First-principles data

Task: estimate the HSE06 hybrid DFT result for vanadium on the Al site in aluminium nitride (charge -1, spin 3/2, about C1 symmetry, nucleus: V with 4 N at 2.06 to 2.11 Å, part of the defect and with the most spin) (remark: transition-metal guests' couplings missed their lab check; the orbital term is left out, and may be large).
Answer: principal ⁵¹V hyperfine value (smallest in size) -67.0 MHz, principal ⁵¹V hyperfine value (middle in size) -89.3 MHz, principal ⁵¹V hyperfine value (largest in size) -107 MHz and core-polarization part of the isotropic ⁵¹V hyperfine coupling -204 MHz

Q: What does HSE06 hybrid DFT give for vanadium in an interstitial position in germanium (at the measured lattice, charge +1, spin 2, about Td symmetry, nucleus: V with 10 Ge at 2.57 to 2.87 Å, part of the defect and with the most spin) (remark: transition-metal guests' couplings missed their lab check; a mean over unlike nuclei or directions; the orbital term is left out, and may be large)?
A: The principal ⁵¹V hyperfine value (smallest in size) is -69.6 MHz, the principal ⁵¹V hyperfine value (middle in size) is -69.6 MHz, the principal ⁵¹V hyperfine value (largest in size) is -69.6 MHz and the core-polarization part of the isotropic ⁵¹V hyperfine coupling is -182 MHz.

Task: estimate the HSE06 hybrid DFT result for a complex of vanadium on the Si site and H in an interstitial position in 4H-carborundum (space group No. 186) (4H polytype, charge +1, spin 1/2, on the quasi-cubic site of Si, about C1 symmetry, nucleus: V with 1 H at 1.85 Å, 4 C at 1.89 to 2.19 Å and 3 Si at 2.55 to 2.62 Å, part of the defect and with the most spin) (remark: transition-metal guests' couplings missed their lab check; the orbital term is left out, and may be large).
Answer: principal ⁵¹V hyperfine value (smallest in size) 8.80 MHz, principal ⁵¹V hyperfine value (middle in size) -56.6 MHz, principal ⁵¹V hyperfine value (largest in size) -292 MHz and core-polarization part of the isotropic ⁵¹V hyperfine coupling -235 MHz